Simulation summary

We ran DFT-HSE06 on Zn6TeSe5 (C2) (remark: doubtful: it includes the strain energy of another functional's geometry) and found that its energy relative to the composition-weighted average of ZnTe and ZnSe in their P6422 forms is 14.13 meV per atom.